Calculated properties

When B on Ge's site next to a vacancy of Si in zinc-blende SiGe (space group F-43m) (an ordered alloy, charge -1, spin 1, about C3v symmetry, nucleus: Ge with 4 Si at 2.40 to 2.41 Å, 4.08 Å from the atom with the most spin, mean of 3 alike) is calculated with DD-PBE0 on HSE06 geometries (remark: the ground state is unsure; the isotropic part lacks core polarization), the a_iso(⁷³Ge) is -4.00 MHz and the ⁷³Ge axial hyperfine parameter b (defined by A∥ = a + 2b) is -0.77 MHz. When the Ge_Si-O_i complex in low quartz (SiO2) (charge +1, spin 1/2, about C1 symmetry, nucleus: Ge with 4 O at 1.69 to 1.93 Å, part of the defect, 1.93 Å from the atom with the most spin) is calculated with HSE06 hybrid DFT (remark: the isotropic part lacks core polarization), the a_iso(⁷³Ge) is 3.01 MHz and the ⁷³Ge axial hyperfine parameter b (defined by A∥ = a + 2b) is -0.10 MHz. We ran PBEsol on HSE06 geometries on V_Ge in rutile GeO2 (space group #136) (charge -1, spin 1/2, about Cs symmetry, nucleus: Ge with 6 O at 1.85 to 1.93 Å, 2.7 Å from the atom with the most spin) (remark: the state is in doubt; the isotropic part lacks core polarization) and found that its a_iso(⁷³Ge) is 7.17 MHz and its ⁷³Ge axial hyperfine parameter b (defined by A∥ = a + 2b) is 0.12 MHz. We ran PBEsol on HSE06 geometries on Ge_N in AlN (charge +2, spin 3/2, about C3v symmetry, nucleus: Ge with 4 Al at 2.40 to 2.44 Å, part of the defect and with the most spin) (remark: the isotropic part lacks core polarization) and found that its a_iso(⁷³Ge) is -7.45 MHz and its ⁷³Ge axial hyperfine parameter b (defined by A∥ = a + 2b) is 0.44 MHz. We ran HSE06 hybrid DFT on the V_Ge-V_Ge complex in Ge (at the measured lattice, charge -2, spin 1, about C2h symmetry, nucleus: Ge with 4 Ge at 2.45 to 2.49 Å, 4.41 Å from the atom with the most spin, mean of 2 alike) (remark: the ground state is unsure; probably depends on the cell's size; the isotropic part lacks core polarization) and found that its a_iso(⁷³Ge) is -5.48 MHz and its ⁷³Ge axial hyperfine parameter b (defined by A∥ = a + 2b) is -0.21 MHz. We ran HSE06 hybrid DFT on the Ge_Si-Si_i complex in Si (charge -1, spin 1/2, about Cs symmetry, nucleus: Ge with 4 Si at 2.34 to 2.53 Å, part of the defect and with the most spin) (remark: probably depends on the cell's size; sensitive to the k-mesh; the isotropic part lacks core polarization) and found that its a_iso(⁷³Ge) is 0.46 MHz and its ⁷³Ge axial hyperfine parameter b (defined by A∥ = a + 2b) is -7.25 MHz.